DFT results

Formula; Symmetry; System; Method; Remark; Result
CsCl-type CaPd; -; -; PBEsol; -; density of states N(E) averaged over approximately E_F ± 0.4 eV 0.377 states/eV per atom
Ca2Pd2Ag; C2/m; Cu substituting for Ag, 1 in 6; PBEsol; doubtful: it relaxed to a cell whose proportions differ from the given one's by over 8%; density of states N(E) averaged over approximately E_F ± 0.4 eV 0.357 states/eV per atom
Nb3 S1 Se1; No. 63; -; MS-B86bl; doubtful: it includes the strain energy of another functional's geometry; heat of formation -0.64 eV/atom
Au1 Cu1 Mg4 Rh2; No. 166; neutral Mg vacancy (V_Mg) (14-fold site), 32-atom cell; HSE06; -; density of states N(E) averaged over approximately E_F ± 0.4 eV 0.295 states/eV per atom
ordered La₂Br₂.₅Cl₀.₅; No. 12; neutral La vacancy (V_La) (next to 4 Br and 2 Cl), 30-atom cell, from the pure elements; TM; doubtful: it includes the strain energy of another functional's geometry; formation energy E_f 0.39 eV
Li2RaSnSe4; I-42m; (100) surface, 10.7 Å film; TASK; -; valence band maximum below the vacuum level 6.21 eV
GeS2; I-42d; Pt substituting for Ge, 1 in 10; r²SCAN; -; "lattice constant a 5.796 Å; cell length c 8.680 Å; mean dopant–neighbour distance over the 4 closest atoms 2.277 Å; change in average atomic volume 0.712 %"
Ag1 Cu3; No. 123; Zn incorporated on the Ag sublattice (Zn_Ag), 12.5% Zn; rev-vdW-DF2; -; density of states N(E) averaged over approximately E_F ± 0.4 eV 0.274 states/eV per atom
Au1 Mg2 Rh1; No. 123; Cu incorporated on the Au sublattice (Cu_Au), 1 in 8; HSE12s; -; density of states N(E) averaged over approximately E_F ± 0.4 eV 0.239 states/eV per atom
Mn8Ga3Ge; Amm2; -; HSE06; doubtful: it includes the strain energy of another functional's geometry; heat of formation -0.01 eV/atom
Nb3Ir; Pm-3n; Lu substituting for Nb, 1 in 24; r2SCAN+SOC; -; density of states N(E) averaged over approximately E_F ± 0.4 eV 0.642 states/eV per atom
NiAgAl3; R3m; -; MACE-MPA-0 (machine-learned potential); -; "elastic tensor component C44 34.00 GPa; Poisson's ratio from the Hill-averaged bulk and shear moduli 0.349; longitudinal wave speed c_L in a polycrystal 5.062 km/s; polycrystalline transverse sound velocity 2.435 km/s; Θ_D (elastic) 327.9 K"
C40 molybdenum disilicide; -; Mg incorporated on the Si sublattice (Mg_Si), 1 in 18; SCAN; doubtful: it includes the strain energy of another functional's geometry; substitution energy E_sub 0.82 eV
As1 O6 Sb1 Sr1; No. 149; (112̄0) face, 5.1 Å film; r²SCAN; -; specific surface energy 0.93 J/m²
Co1 Cr1 V2; No. 123; -; PET-OMat-S (machine-learned potential); without LO-TO splitting; ω_max(Γ) 342 1/cm
Ag1 K2 S4 V1; No. 70; (010) face, 9.6 Å film; r²SCAN; -; electron affinity χ 4.32 eV